compound & case & theory & remark & result \\
\hline
amorphous Sb42Se35Te23 & - & r2SCAN+rVV10 & a learned potential made the glass; this method failed its lab check; its conductivities tend to be low & Allen-Feldman thermal conductivity (600 K) 0.173 W/(m K) \\
amorphous Ge$_{27}$As$_{25}$Te$_{29}$Se$_{19}$ & - & r2SCAN with HSE06's shift & a learned potential made the glass & refractive index at 1550 nm 3.915 \\
amorphous 21.1Al$_{2}$O$_{3}$·38.2MgO·30.3SiO$_{2}$·10.5Sc$_{2}$O$_{3}$ & - & DFT (r2SCAN) & a learned potential made the glass & formation energy -3.112 eV/atom \\
amorphous Al$_{25}$Si$_{12.5}$O$_{62.5}$ & La$_\text{Al}$ & hybrid DFT (HSE06) & this method failed its lab check; a learned potential made the glass; HSE06 spreads holes too much in silica; the carrier often lies away from the defect & standard deviation over sites of the transition level above valence band (0/-1) 0.33 eV \\